Mn-substituted 4H-SiC (P63mc, 6.25% of C atoms replaced, dopant density 3.0×10²¹ cm⁻³), periodic array of neutral dopants, hexagonal site beside 4 Si, at the undoped r2SCAN lattice, site symmetry m, no SOC | LAK on r2SCAN geometries (remark: not checked against measurements; another form is close in energy, and other methods may prefer it) | calculated mean energy of the majority-spin Mn d level in the gap (above the valence band edge) 0.69 eV | calculated bottom of the majority-spin Mn d level in the gap (above the valence band edge) -0.30 eV | calculated top of the majority-spin Mn d level in the gap (above the valence band edge) 1.37 eV | filling of the majority-spin Mn d level in the gap 100 % | share on Mn of the majority-spin Mn d level in the gap 71 %